DFT results

LiSi2P3 [Imm2] by r2SCAN meta-GGA => formation energy from the elements -0.37 eV per atom
tetragonal As$_{4}$BeGe$_{2}$Zn [I-42m, No. 121] by PET-OMAD-S (machine-learned potential) => formation energy from the elements -0.14 eV per atom
cubic AgMgPdZr [F-43m, No. 216] by DFT-LDA => formation energy from the elements -0.45 eV per atom
trigonal AlIn$_{2}$P$_{3}$ [P3m1, No. 156] by r2SCAN meta-GGA => formation energy from the elements -0.47 eV per atom
monoclinic AsLa$_{6}$PSe$_{4}$ [C2/m, No. 12] by PET-OMat-S (machine-learned potential) => formation energy from the elements -1.90 eV per atom
orthorhombic Ca$_{5}$Se$_{4}$Te [Immm, No. 71] by DFT (PBEsol) => formation energy from the elements -1.96 eV per atom
trigonal BeS$_{2}$SeZn$_{2}$ [P3m1, No. 156] by r2SCAN meta-GGA => formation energy from the elements -0.94 eV per atom
tetragonal GePd$_{2}$ [P4/nmm, No. 129] by r2SCAN meta-GGA => formation energy from the elements -0.48 eV per atom
tetragonal Ge$_{2}$Ta [I4/mcm, No. 140] by DFT (PBEsol) => formation energy from the elements -0.06 eV per atom
orthorhombic C$_{2}$N$_{2}$NbW$_{3}$ [Pmm2, No. 25] by r²SCAN-L (remark: doubtful: it includes the strain energy of another functional's geometry) => formation energy from the elements -0.41 eV per atom
Re3Al2Si4 [C2] by TM (remark: doubtful: it includes the strain energy of another functional's geometry) => formation energy from the elements -0.46 eV per atom
trigonal C$_{2}$SiZr [P3m1, No. 156] by DFT (PBEsol) => formation energy from the elements -0.01 eV per atom